HfZrO4 (Pc, monoclinic), Si substituting for Hf adjacent to W substituting for Hf, polar orthorhombic phase, Hf and Zr in alternate (001) planes, charge 0, spin 1, about C1 symmetry, nucleus: W with 7 O at 1.97 to 2.37 Å, part of the defect and with the most spin; HSE06 (remark: transition-metal guests' couplings missed their lab check; much of the isotropic part may be the PAW potential's error; the PAW potential made test molecules' isotropic parts too large; the orbital term is left out, and may be large; the isotropic part lacks core polarization; in a test radical the isotropic part was over 25% off the all-electron value); isotropic ¹⁸³W hyperfine coupling a -176 MHz